Simulation summary

PBEsol gives MgZnO2 in P4/mmm (+1.2% (001) biaxial strain) a longitudinal wave speed cL in a polycrystal of 7.390 km s⁻¹, a S-wave velocity of the polycrystalline material of 4.188 km s⁻¹ and a Debye temperature ΘD from the average sound velocity of 650.7 K.